compound, space group, theory, reflectance (450 nm) [%], reflectance (550 nm) [%], reflectance (633 nm) [%], reflectance (650 nm) [%]
La₂Ni₃AgSb₄, No. 115, r²SCAN, 44, 49, 52, 52
Hg₂UF₆, No. 162, r2SCAN+rVV10, 17, 10, 5, 5
Nb₃V₂W₂, No. 12, r²SCAN, 56, 57, 60, 60
BaCaAuZn, No. 38, r²SCAN, 46, 59, 59, 60
SrCa₂MgAu₄, No. 166, r²SCAN, 53, 61, 65, 66
Y2Ni2Ag, Cmmm, r²SCAN, 51, 57, 57, 57
Mo₂MnB₂, No. 71, r²SCAN, 52, 54, 58, 58
YAu₆In, No. 12, r²SCAN, 60, 68, 72, 73
Ba₂ScGeO₆, No. 225, r²SCAN, 9, 6, 5, 5
Hf₃NbO, No. 221, r²SCAN, 51, 58, 56, 57
Zr₄C₂Te, No. 166, r²SCAN, 34, 37, 45, 47
La₂RuAgIn, No. 11, r²SCAN, 53, 54, 56, 56